r2SCAN on HSE06 geometries gives Cr incorporated on the Zr sublattice in m-ZrO2 (charge 0, spin 1, about C1 symmetry, nucleus: Zr with 7 O at 2.06 to 2.28 Å, 3.27 Å from the atom with the most spin) (remark: hardly checked against measurements for such a metal; the isotropic part is numerically unsure by about 3 MHz; the isotropic part lacks core polarization; in a test radical the isotropic part was over 25% off the all-electron value) an isotropic ⁹¹Zr hyperfine coupling a of -4.89 MHz.